Computed values

LDA (VWN) predicts that B2 AlRh (+2% [110] uniaxial strain) has a calculated electronic band gap of 0.00 eV.
HSE06 hybrid DFT gives InCdMgKSe2S2 (No. 5) an enthalpy of mixing ΔH_mix from the Fmm2 end members KCd2InSe2S2 and KMg2InSe2S2 of 0.187 meV/atom.